DFT results

| Compound | Symmetry | Method | Remark | Lowest ω_opt(Γ) (< 0 if imaginary) [cm-1] |
|---|---|---|---|---|
| LaAlC | Cmcm, #63 | DFT (PBEsol) | - | 104.2 |
| Cu2AgSn6 | C2/m, #12 | SevenNet-l3i5 (machine-learned potential) | - | 29.79 |
| C3H6Cl6Si3 | P-1, #2 | PET-OMat-S+D3(BJ) (machine-learned potential) | - | 36.60 |
| ordered In0.2Ga0.6Al0.2Sb | Cm, #8 | DFT (PBEsol) | doubtful: it relaxed to a cell whose proportions differ from the given one's by over 8% | 29.22 |
| Ac2CrAlO6 | P4/mmm, #123 | CHGNet 0.3.0 (machine-learned potential) | not the ground state | -151.1 |
| CTe2 (carbon ditelluride) | Cmce, #64 | HSE06+D3(BJ) | - | 34.21 |
| ordered In0.2Al0.8P0.2Sb0.8 | R3m, #160 | MACE-MPA-0 (machine-learned potential) | - | 31.06 |
| MoMnGe | P-62m, #189 | PET-OMat-S (machine-learned potential) | doubtful: it relaxed to a cell whose proportions differ from the given one's by over 8% | 86.99 |
| Th2ZrO6 | P-3m1, #164 | MACE-MPA-0 (machine-learned potential) | - | -72.82 |
| Ba6Pt5O15 | R32, #155 | PET-OMat-S (machine-learned potential) | - | -274.1 |
| C7Cl5N | Pc, #7 | rVV10 | - | 18.00 |
| Ca5Ga4Pb | P4/mmm, #123 | PET-OMat-S (machine-learned potential) | doubtful: it relaxed to a cell whose proportions differ from the given one's by over 8% | 40.08 |
| Cd3Zn3S2Se4 | Cm, #8 | MACE-MPA-0 (machine-learned potential) | - | 37.47 |
| Cs4CrSe4 | I-42m | MACE-MPA-0+D3(BJ) (machine-learned potential) | - | 30.12 |
| FePt2Pd | Pmmm | EAM (force field) | - | 71.81 |
| MgYAu2 | Amm2, #38 | HSE06 hybrid DFT | - | 59.27 |